Calculated properties

L12 TaCo3; WC (remark: doubtful: the average over energy may be far from the value at the Fermi level itself, and can even change the other way); DOS near EF (about ±0.4 eV) 1.050 states/eV per atom
RbFeS2 [C2/c, #15], (001) facet, 4.8 Å thick film; r2SCAN (remark: doubtful: it includes the strain energy of another functional's geometry); specific surface energy 0.4 J m-2
CsCl-type CsH [Pm-3m], (110) surface, 21.8 Å film; PBE; specific surface energy 0.2 J m-2
ordered Mg0.5Zn0.5O [P3m1, #156], (11-20) facet, 4.9 Å thick film; PBEsol+D3 (remark: doubtful: it includes the strain energy of another functional's geometry); specific surface energy 1.6 J m-2
Ni3Al4 [C2/m], (001) surface, 4.5 Å film; LDA; specific surface energy 1.8 J m-2
YPb2TaO6 [Amm2]; SevenNet-l3i5+D3(BJ) (machine-learned potential); lowest optical phonon frequency at Γ (imaginary shown as negative) 38.73 cm-1
α-Zr [P63/mmc], Na substituting for Zr, 1 in 36; PBEsol; DOS near EF (about ±0.4 eV) 1.120 states/eV per atom
WTiSi2 [P-6m2, #187], (010) facet, 8.9 Å thick film; BLYP (remark: doubtful: it includes the strain energy of another functional's geometry); specific surface energy 1.4 J m-2
Hf4Zr2C5N [Pm]; PW91; DOS near EF (about ±0.4 eV) 0.161 states/eV per atom
α-CsCl [Pm-3m, #221], neutral V_Cs center, chlorine-rich, 32 atoms/cell; r2SCAN (remark: doubtful: it includes the strain energy of another functional's geometry); formation enthalpy 0.9 eV
C3Si [R3m, #160], (11-20) facet, 8.5 Å thick film; SevenNet-l3i5 (machine-learned potential); specific surface energy 1.0 J m-2
TiWAl4 [Amm2], (010) surface, 3.9 Å film; PBE; average nearest-neighbor distance 2.667 angstrom; film thickness (nucleus to nucleus) 2.175 angstrom; shortest interatomic distance 2.502 angstrom
WVS4 [P-6m2], P substituting for S (next to 3 V), 25% P; PBEsol; DOS near EF (about ±0.4 eV) 0.563 states/eV per atom; total magnetization of the cell 0.001 Bohr magnetons; highest spin moment of any atom 0.001 Bohr magnetons
SiO2, (110)-oriented film, approx. thickness 12 Å, Se instead of the outermost O; PBE; electron affinity (EA) 3.9 eV
Cr2TaNbO8 [Imm2]; PBEsol (remark: doubtful); conduction-band effective mass 1.01 m_0
B2NP [P3m1, #156]; HSE06; computed energy gap 1.2 eV
ordered LiCd0.5Zn0.5P [R3m, #160]; r2SCAN; computed minimum direct band gap 1.316 eV
Sc5InN6 [Cmmm, #65], neutral V_Sc center (site 3 of 3), pure-element reservoirs, 24-atom supercell; r2SCAN (remark: doubtful: it includes the strain energy of another functional's geometry); formation enthalpy 9.9 eV
Sc2AsPO8 [I-4m2], neutral Sc vacancy (site 1 of 2), 36-atom cell; BLYP; computed largest gap near EF 3.690 eV; computed E_LUMO − E_HOMO 0.000 eV
ordered HfSe0.25S1.75, atomically thin sheet; LDA; average nearest-neighbor distance 2.523 angstrom; distance between the outermost atomic planes 3.059 angstrom; unit-cell parameter a 7.178 angstrom; S–neighbour distance averaged over the 3 closest atoms 2.516 angstrom; Se–neighbour distance averaged over the 3 closest atoms 2.646 angstrom
ordered Sn0.5Ge0.5O2 [Cmmm, #65]; optB88-vdW; computed energy gap 0.7 eV
ordered MgSi0.5Ge0.5As2 [I-4, #82]; r2SCAN; bulk modulus K 63 GPa
Ba3HfNb2O9 [P4/mmm], neutral O vacancy (site 4 of 4), 30-atom cell, from the pure elements; SCAN (remark: doubtful: it includes the strain energy of another functional's geometry); formation enthalpy 6.9 eV
vulcanite (CuTe) [Pmmn], sheet, 2 layers; PBE+D3; DOS near EF (about ±0.2 eV) 0.371 states/eV per atom